[SevenNet-0 (machine-learned potential)] PtLaAs (No. 109): lowest optical phonon at the zone centre (negative if imaginary) = 45.30 cm⁻¹
[HSE12s] CaIr2SiPb (No. 107): lowest optical phonon at the zone centre (negative if imaginary) = 103.3 cm⁻¹
[GGA-PBEsol] Li2RbAsBr6 (No. 148), on the lattice of RbLi2SbBr6: lowest optical phonon at the zone centre (negative if imaginary) = 36.09 cm⁻¹, mean electronic relative permittivity = 3.430, long-wavelength refractive index (mean over directions) = 1.852, birefringence (extraordinary less ordinary index) = -0.277
[r²SCAN] Mg3RbCsSiAs4 (No. 3): lowest optical phonon at the zone centre (negative if imaginary) = 42.10 cm⁻¹, mean electronic relative permittivity = 6.260, long-wavelength refractive index (mean over directions) = 2.502
[B3LYP+SOC] paraelectric barium aluminate: lowest optical phonon at the zone centre (negative if imaginary) = 45.28 cm⁻¹
[GGA-PBEsol] CoNi2In3 (P4/mmm): lowest optical phonon at the zone centre (negative if imaginary) = 87.09 cm⁻¹
[GGA-PBEsol] InGa4Al3Sb8 (R3m): lowest optical phonon at the zone centre (negative if imaginary) = 22.27 cm⁻¹, mean lattice thermal conductivity at 300 K = 12.67 W/(m K), lattice thermal conductivity across the c axis at 300 K = 14.36 W/(m K), lattice thermal conductivity along the c axis at 300 K = 9.291 W/(m K), mean lattice thermal conductivity at 300 K with a single isotope of each element = 12.84 W/(m K)
[HSEsol] Ni3Nb2Mg (No. 123), +1.6% biaxial strain in the (001) plane: lowest optical phonon at the zone centre (negative if imaginary) = 95.64 cm⁻¹
[MACE-MPA-0 (machine-learned potential)] CdCu2GeSe3Te (No. 8), +1% uniaxial strain along [010]: lowest optical phonon at the zone centre (negative if imaginary) = 45.42 cm⁻¹
[GGA-PBEsol] Sr4CdCuP2As2 (Pm): lowest optical phonon at the zone centre (negative if imaginary) = 43.42 cm⁻¹
[HSE06+D3(BJ)] hafnium triselenide (HfSe3) (No. 11): lowest optical phonon at the zone centre (negative if imaginary) = 51.59 cm⁻¹
[PET-OMat-S (machine-learned potential)] Rh3TiHf2 (No. 123): lowest optical phonon at the zone centre (negative if imaginary) = 60.83 cm⁻¹